Simulation summary

MACE-MPA-0 (machine-learned potential) gives tetragonal KLaTi2O6 in #123 (+1.2% shear strain between [100] and [001]) an E_strained − E_unstrained of 0.515 meV per atom and a τ_shear of 1.133 GPa. PET-OMat-S (machine-learned potential) gives rhombohedral Y2PtPdBi2 in #160 (+2.25% shear strain between [11-20] and [1-100]) an E_strained − E_unstrained of 1.668 meV per atom and a τ_shear of 0.933 GPa. MACE-MPA-0 (machine-learned potential) gives rhombohedral BaCdC2O6 in #166 (on the lattice of BaMgC2O6) an elastic constant C44 of 12.92 GPa, a Voigt-Reuss-Hill Poisson ratio ν_VRH of 0.407, a polycrystalline longitudinal sound velocity of 5.341 km s⁻¹, a polycrystalline transverse sound velocity of 2.112 km s⁻¹ and a Debye temperature derived from elastic moduli of 304.8 K. As measured, In0.5Ga0.5P (alloy, F-43m) has a band gap of 1.9 eV (298 K, direct, random alloy (disordered Ga/In)). GGA-PBE gives trigonal ordered In0.5Ga0.5P in #156 a theoretical minimum vertical band gap of 0.495 eV.